When a neutral missing F atom (v(F)) (2-fold site) in monoclinic Bi2FeF8 (C2/m, No. 12) (33-atom simulation cell) is calculated with DFT (r2SCAN), the total spin moment m_s of the cell is 13 Bohr magnetons and the highest spin magnetic moment among all atomic sites is 3.747 Bohr magnetons.